Simulation summary

the La6NSe3S2(010) surface [C2/m] (film thickness 12.3 Å) was studied in WC, where its theoretical energy gap equals 0.00 eV.

the Au4GeBi2(010) surface [P21/m] (film thickness 9.2 Å) was studied in HSE06, where its theoretical energy gap equals 0.00 eV.

A thin (100)-oriented layer of Al2SrTe4 (approximately 12 Å thick, indexed in the ordered unit cell, with S on the outermost Te sites) was studied in WC, where its theoretical energy gap equals 2.06 eV.

the Bi2Ni3Te2(110) surface [C2/m] (film thickness 11.3 Å) was studied in HISS, where its theoretical energy gap equals 0.00 eV.

CrZrVHfN4 [Pmm2] was studied in HSE06, where its theoretical energy gap equals 0.00 eV.

Ga4InPN3Sb [Cm] was studied in HSE06, where its theoretical energy gap equals 0.00 eV.

Within HISS, a (100) film of Ca2MgPt2 (about 9 Å thick, with Cd for the outermost Ca) is found to have a theoretical energy gap of 0.00 eV.

Within HISS, the SnWV(101) surface [I4/mmm] (film thickness 12.5 Å) is found to have a theoretical energy gap of 0.00 eV.

A sheet of Bi2S2Te [R-3m] (1 layer) was studied in optB86b-vdW, where its theoretical energy gap equals 1.30 eV.

the PdPtFeV(100) surface [I-4m2] (film thickness 3.8 Å) was studied in r2SCAN, where its theoretical energy gap equals 0.00 eV.

the AmOCl(100) surface [P4/nmm] (film thickness 7.9 Å) was studied in r2SCAN (remark: doubtful: so small a gap may close between the k-points), where its theoretical energy gap equals 0.09 eV.

Within PBEsol+DMFT, Ni2LaPN [Cmcm] is found to have a theoretical energy gap of 0.00 eV.